chalcopyrite AgGaS<sub>2</sub> (No. 122) by HSE06@PBE → calculated smallest valence-to-conduction band gap at the same k-point 1.931 eV [observed: band gap 2.64 eV (chalcopyrite)]
InGaPAs (Pm), (010) surface, 6.1 Å film by HSE06@PBE → calculated smallest valence-to-conduction band gap at the same k-point 1.090 eV
rhombohedral Cd<sub>2</sub>Zn<sub>3</sub>S<sub>4</sub>Te (No. 160), (11-20) surface, 4.1 Å film by PBE → calculated smallest valence-to-conduction band gap at the same k-point 2.502 eV
6H-PbI<sub>2</sub> (No. 156) by LDA (VWN) → calculated smallest valence-to-conduction band gap at the same k-point 2.014 eV [observed: PbI2 (P-3m1): band gap 2.55 eV]
MgO (Fm-3m) by PBE+D3(BJ) → calculated smallest valence-to-conduction band gap at the same k-point 4.617 eV [observed: band gap 7.8 eV (direct)]
rhombohedral CdZnSeTe (No. 160) by HSE06@PBE → calculated smallest valence-to-conduction band gap at the same k-point 1.389 eV
W2SSe3 (Pmc21), sheet, 2 layers by HSE06@PBE → calculated smallest valence-to-conduction band gap at the same k-point 1.803 eV
triclinic SnSeS (No. 1), 2D slab, 1 layer by HSE06@PBE → calculated smallest valence-to-conduction band gap at the same k-point 2.122 eV
orthorhombic SiGe (No. 25), (010) surface, 13.9 Å film, hydrogen-capped by HSE06@PBE → calculated smallest valence-to-conduction band gap at the same k-point 1.618 eV
Al2CS (R3m), (11-20) surface, 8.6 Å film by PBEsol → calculated smallest valence-to-conduction band gap at the same k-point 0.798 eV
trigonal MoSSe (No. 164), 2D slab, 3 layers by PBE0@PBE → calculated smallest valence-to-conduction band gap at the same k-point 2.208 eV
SnSi3 (P3m1), (11-20) surface, 10.0 Å film, hydrogen-capped by LAK → calculated smallest valence-to-conduction band gap at the same k-point 2.048 eV